At the GGA-PBEsol level, Gd_Hf (8-fold site) in hexagonal Hf5Si3 (P6_3/mcm, #193) (1 of 20 replaced) shows a density of states within about 0.4 eV of the Fermi level of 0.497 states/eV per atom, a spin polarisation near the Fermi level of -1.70 %, a net spin moment of the cell of 7.07 μB and a largest spin moment on one atom of 7.000 μB.